DFT results

At the RPBE level, Co diffusion along the Σ5 (310)[001] symmetric tilt grain boundary in bcc Nb (remark: the same calculation in r2SCAN missed its lab check; metastable, as the host can rebuild around the defect) shows an energy of the substitutional Co above the most stable state of Co there of 0.31 eV and an energy of the Co interstitial or interstitialcy above the most stable state of Co there of 0.00 eV.
At the r2SCAN level, Co diffusion along the Σ7 (321)[-111] symmetric tilt grain boundary in fcc Cu (remark: this method missed its lab check) shows an energy of the substitutional Co above the most stable state of Co there of 0.00 eV, an energy of the pair of substitutional Co and a vacancy on Cu sites above the most stable state of Co there of 0.34 eV and an energy of the Co interstitial or interstitialcy above the most stable state of Co there of 0.49 eV.